Simulation summary

crystal  system  method  largest Cl-Nb-N angle [degrees]
gaseous NbCl4(NCO)⁻  doublet, anion of: tetrachloro(isocyanato)niobium  ωB97X-D3(BJ)  124